According to HSEsol, chalcopyrite ZnGeSb$_{2}$ (space group I$\bar{4}$2d) has an average volume per atom of 27.7 Å3/atom.
According to r2SCAN meta-GGA, PdAg$_{2}$ (space group C2/m) has an average volume per atom of 16.4 Å3/atom.